First-principles data

crystal	symmetry	case	theory	lowest zone-center optical phonon frequency (negative if imaginary) [cm^-1]
Al4P2AsSb	#156	-	GFN1-xTB (tight binding)	21.99
cinnabar-type HgO	-	(11-20) in-plane biaxial strain of +4.5%	HSE06+D3(BJ)	31.18
K2CoF2Br2	#12	-	DFT-PBEsol	67.23
AlB2-type CrB2	#191	-	MACE-MPA-0 (machine-learned potential)	372.7